Simulation summary

compound & symmetry & functional & volume-normalised absorption cross-section of a small spherical particle in water over 400–700 nm [μm²/μm³] & volume-normalised absorption cross-section of a small spherical particle in water over 700–1350 nm [μm²/μm³] \\
\hline
MgZn & Pnma & r2SCAN meta-GGA & 6.1 & 2.7 \\
tetragonal TlNi$_2$S$_2$ & I4/mmm, No. 139 & r2SCAN meta-GGA & 16 & 8.8 \\
orthorhombic Y$_2$Au$_3$Ga & Pmm2, No. 25 & r2SCAN meta-GGA & 26 & 6.0 \\
cubic Ra$_2$LuIrO$_6$ & Fm-3m, No. 225 & r2SCAN meta-GGA & 11 & 0.73 \\
orthorhombic TaFeRuPt & Pmmm, No. 47 & r2SCAN meta-GGA & 7.6 & 3.4 \\
orthorhombic Pt$_6$Zn$_5$Ge & Immm, No. 71 & r2SCAN meta-GGA & 23 & 4.6 \\
rhombohedral LaAg$_2$Zn$_9$ & R-3m, No. 166 & r2SCAN meta-GGA & 10 & 3.3 \\
tetragonal Y$_2$Ni$_4$Ge$_3$P & P4mm, No. 99 & r2SCAN meta-GGA & 18 & 8.9 \\
tetragonal Ti$_2$Ni$_2$Al & P4$_2$/mnm, No. 136 & r2SCAN meta-GGA & 13 & 3.9 \\
tetragonal YAg$_4$Zn$_2$ & I4/mmm, No. 139 & r2SCAN meta-GGA & 22 & 4.1 \\
trigonal Y$_3$RuIr$_2$ & P-3m1, No. 164 & r2SCAN meta-GGA & 24 & 4.9 \\
tetragonal SrY$_4$Au$_5$ & P4/mmm, No. 123 & r2SCAN meta-GGA & 31 & 6.5 \\